First-principles data

formula, space group, system, theory, shortest Br-Al distance [Å], shortest Br-Rh distance [Å], distance of Br from the nearest ideal Rh site (a vacated one) [Å]
RhAl (rhodium aluminide), Pm-3m, "V_Rh–Br complex, Br coordinated by 8 Al and 6 Rh", r²SCAN, 2.67, 3.05, 0.00